First-principles data

orthorhombic Au3 Cu1 (Pmmn) / PBEsol / density of states within about 0.2 eV of the Fermi level 0.307 states/eV per atom
rhombohedral Al1 Cu2 Sr2 (R-3m), ε_biax = -2.4% in the (0001) plane / optB88-vdW / density of states within about 0.2 eV of the Fermi level 0.653 states/eV per atom
Fe2Pt7 (P-31m) / r2SCAN / density of states within about 0.2 eV of the Fermi level 0.595 states/eV per atom / spin polarisation near the Fermi level -23.12 % / largest spin moment on one atom 3.498 μB
hexagonal Se1 V1 (P6₃/mmc), ε_biax = +1% in the (0001) plane / r2SCAN (remark: not the ground state; doubtful: the average over energy may be far from the value at the Fermi level itself, and can even change the other way) / density of states within about 0.2 eV of the Fermi level 0.092 states/eV per atom
TiRuAl5 (P4/mmm), -1% biaxial strain in the (001) plane / HSE06 / density of states within about 0.2 eV of the Fermi level 0.267 states/eV per atom
cubic Pd2 Sc1 (Fd-3m) / PBEsol (remark: doubtful: two programs disagree under PBEsol) / density of states within about 0.2 eV of the Fermi level 0.713 states/eV per atom
monoclinic As2 Ga3 N2 Sc1 (Cm), under 3 GPa pressure / PBEsol / density of states within about 0.2 eV of the Fermi level 0.120 states/eV per atom
rhombohedral Al4 Cu1 Ir2 (R-3m), ε_biax = +0.5% in the (0001) plane / optB88-vdW / density of states within about 0.2 eV of the Fermi level 0.254 states/eV per atom